SiO2 film on (11-20)-oriented 4H-SiC, C atom (bonded to 1 C at 1.58 Å and 3 Si at 1.89 to 1.96 Å; 1.7 Å from the defect's centre; 3.7 Å into the 4H-SiC from the interface) at a Si vacancy (charge -1; spin moment 1 μB; 2.2 Å into the 4H-SiC from the interface) in a stack
functional: PBEsol ΔSCF on HSE06 geometries
remark: atoms' shifts narrowly missed their lab check; one small model of the interface; the mean of any spin-split line; includes a wider rearrangement of the stack; atoms move off their sites
C 1s core-level shift relative to the same atom in the defect-free structure: 0.29 eV